Calculated properties

We ran rev-vdW-DF2 on substitutional Pd on the Ta site 0.6 Å below the N-terminated ε-TaN(10-11) surface and found that its Δz of Pd from the topmost clean-surface atoms (positive outward) is -0.54 Å, its deviation of the palladium atom from the regular lattice position is 0.57 Å, its nearest Pd–N separation is 2.08 Å, its nearest Pd–Ta separation is 2.59 Å, its QTAIM charge of Pd is -0.01 e and its largest host-lattice atomic displacement u_max is 0.19 Å.

When Pd in place of one W atom in the top plane of the W(110) surface is calculated with rev-vdW-DF2, the Δz of Pd from the topmost clean-surface atoms (positive outward) is 0.06 Å, the deviation of the palladium atom from the regular lattice position is 0.06 Å, the nearest Pd–W separation is 2.75 Å, the QTAIM charge of Pd is -0.71 e and the largest host-lattice atomic displacement u_max is 0.07 Å.

When substitutional Pd at the Zr site 1.1 Å below the Si-terminated ZrSi2(021) surface (axes c < a < b) is calculated with rev-vdW-DF2, the Δz of Pd from the topmost clean-surface atoms (positive outward) is -1.51 Å, the deviation of the palladium atom from the regular lattice position is 0.49 Å, the nearest Pd–Si separation is 2.44 Å, the QTAIM charge of Pd is -0.59 e and the largest host-lattice atomic displacement u_max is 0.40 Å.